Computed values

Crystal; Space group; Case; Theory; Remark; Result; experimental value
GaAlAs2; #156; -; DFT (PBEsol); -; mean electron mass 0.07 electron masses; -
Al3Ga2InN6; #156; shear strain of +1.12% between the [1-100] and [0001] directions; DFT (PBEsol); -; mean electron mass 0.25 electron masses; -
PtS; P42/mmc; -; PET-MAD-S 1.6 (machine-learned potential); without LO-TO splitting; top optical phonon 475 cm⁻¹; -
CaCO3; Pnma; +1.6% biaxial strain in the (001) plane; HSE06@PBE; -; calculated smallest direct gap 7.083 eV; -
NiPtFeMn; #47; -; PET-OMat-S (machine-learned potential); -; bulk modulus 110 GPa; -
AlGa2P2Sb; #156; -; TPSS; -; volume 23 Å³ per atom; -
cubic perovskite SrNbO3; Pm-3m; -; DFT (PBEsol); -; "lattice constant a 4.013 Å; density 5.873 g/cm³; mean distance to the nearest neighbour 2.173 Å; shortest distance from Nb to its first shell of neighbours 2.006 Å; longest distance from Nb to its first shell of neighbours 2.006 Å"; a = 4.023 Å (cubic perovskite)
SnSeTe; P3m1; -2.25% uniaxial strain along [1-100]; DFT-LDA; -; "density of states within about 0.2 eV of the Fermi level 0.526 states/eV per atom; mean Fermi velocity 6.773 10⁵ m/s; energy relative to the unstrained cell 2.320 meV/atom; uniaxial stress, positive in tension -1.127 GPa"; -
Cu4Ni3; #139; -; DFT-LDA; doubtful: it includes the strain energy of another functional's geometry; energy of formation 0.0 eV per atom; -
InAg; #187; -; DFT (PBE); -; energy of formation 0.0 eV per atom; -
ZnCdTe2; #31; -; DFT (PBE); -; lowest optical phonon at the zone centre (negative if imaginary) 30.36 cm⁻¹; -
Cd2MgS3; #186; -; DFT (PBE); -; "elastic constant C33 86.01 GPa; elastic constant C44 15.65 GPa; Poisson's ratio (Hill average) 0.352; longitudinal speed of sound in a polycrystal 4.519 km/s; transverse speed of sound in a polycrystal 2.157 km/s; elastic Debye temperature 246.7 K"; -